First-principles data

1. cubic ordered Hf$_{0.125}$Ti$_{0.875}$N(100) (space group Fm-3m, #225), terminated by HfTi$_{3}$N$_{4}$ over Ti$_{4}$N$_{4}$: DFT-r2SCAN work function 2.52 eV
2. InTaS2 (space group P-6m2), (0001) surface, ending in half a plane of In over S: DFT-r2SCAN work function 3.64 eV
3. Ti2V2Ru (space group I4/mmm), (103) surface, ending in V over Ti: DFT-r2SCAN work function 3.94 eV
4. cubic Ag$_{3}$Sn(111) (space group Fm-3m, #225), terminated by half a plane of Sn over Ag: DFT-r2SCAN work function 4.48 eV
5. triclinic La$_{4}$Co$_{3}$MnO$_{12}$(100) (space group P-1, #2), terminated by half a plane of O over 2 O: DFT-r2SCAN work function 5.49 eV